According to revTPSS, a sheet of As2Te3 has an ionization potential of 4.94 eV. According to HSEsol+SOC, tetragonal In2Ir2La in I4/mmm has a calculated band gap E_g of 0.00 eV. According to GGA-PBEsol, orthorhombic O4SiSn in C2221 (remark: doubtful) has a reciprocal of the direction-averaged inverse hole effective mass of 3.866 m_0. At the r²SCAN level, a monoclinic RhRu5Ta6(100) slab in C2/m (12.5 Å thin film) shows a mean nearest-neighbour (NN) spacing of 2.630 Å, a distance between the top and bottom atomic planes of the slab of 10.62 Å and a min. internuclear distance of 2.568 Å.